DFT results

formula & symmetry & theory & result \\
\hline
CaTaRh & P4/nmm & DFT (r2SCAN) & average Bader volume per Ca atom 16.3 Å3; average Bader volume per Ta atom 18.4 Å3; average Bader volume per Rh atom 35.2 Å3 \\
ZnPdF4 & I-4 & DFT (r2SCAN) & distance between the nearest zinc and fluorine atoms 1.91 Å; distance between the nearest palladium and fluorine atoms 1.98 Å \\
SrSb$_3$Te$_6$ & No. 11 & r2SCAN+rVV10 & ħω_p 1.46 eV; rms Fermi velocity ⟨v_F²⟩^(1/2) 2.77 ×10⁵ m/s; ρλ 68.0 ×10⁻¹⁶ Ω m²; lowest Drude plasma frequency 0.78 eV; ħω_p (max) 2.15 eV; ρλ product along the best axis 33.0 ×10⁻¹⁶ Ω m² \\
CuPO4 & I-4 & DFT (r2SCAN) & main component V$_{zz}$ of the EFG tensor at O 11.6 ×10²¹ V/m²; O-site field-gradient asymmetry parameter 0.82; abs(C$_Q$) for O 7.18 MHz; position of the highest-frequency peak in the oxygen NQR spectrum 1.96 MHz \\
Ca2InN & R-3m & DFT (r2SCAN) & dip position in the reflection spectrum 400 nm; reflectance at the dip minimum 30 % \\
LiCd$_3$ & No. 194 & DFT (r2SCAN) & real part of the dielectric function at 633 nm -33; ε$_2$ at 633 nm 21 \\
K$_2$Rh$_2$SnO$_6$ & No. 12 & hybrid DFT (HSE06) & calculated lowest direct bandgap 3.80 eV; calculated electronic band gap E$_g$ with SOC included 3.70 eV; calculated E$_g$^dir (with SOC) 3.77 eV \\
Ti$_3$Nb$_3$Sb$_2$ & No. 25 & DFT (r2SCAN) & average Ti Bader charge 0.86 e; average Nb Bader charge 0.09 e; average Sb Bader charge -1.44 e \\